{"formula": "BiAg2Rb4As", "sg": "Amm2", "xc": "r2SCAN+rVV10", "electric field gradient Vzz at As [×10²¹ V/m²]": -6.49, "asymmetry parameter of the electric field gradient at As": 0.95, "As NQCC (absolute value) [MHz]": 48.8, "max. NQR freq. (As) [MHz]": 27.8}
{"formula": "La2CaSe4", "sg": "I-42d", "xc": "r2SCAN+rVV10", "in-plane (ab) electron effective mass [m_e]": 0.85, "electron m* (∥ c) [m_e]": 0.59}
{"formula": "ScHf5Co6", "sg": "Immm", "xc": "r2SCAN", "bare plasma frequency ωpl [eV]": 3.93, "r.m.s. Fermi speed [×10⁵ m/s]": 5.07, "product of resistivity and mean free path [×10⁻¹⁶ Ω m²]": 17.0, "minimum plasma frequency [eV]": 3.71, "Drude plasma energy (maximum over directions) [eV]": 4.17, "ρ × λ (best axis) [×10⁻¹⁶ Ω m²]": 15.4}
{"formula": "GeI2O6F2", "sg": "P21", "xc": "r2SCAN+rVV10", "mean atoms-in-molecules (AIM) basin volume for Ge [Å³]": 5.8, "mean atoms-in-molecules (AIM) basin volume for I [Å³]": 15.0, "mean atoms-in-molecules (AIM) basin volume for O [Å³]": 14.1, "mean atoms-in-molecules (AIM) basin volume for F [Å³]": 12.7}